First-principles data

Compound & Space group & Method & G_VRH [GPa] & Young's modulus E in the Hill approximation [GPa] & Single-crystal elastic constant C11 [GPa] & Single-crystal elastic constant C12 [GPa] & Single-crystal elastic constant C13 [GPa] \\
\hline
AgLaO2 & R-3m & GGA-PBEsol & 24.22 & 67.35 & 153.9 & 65.82 & 72.65 \\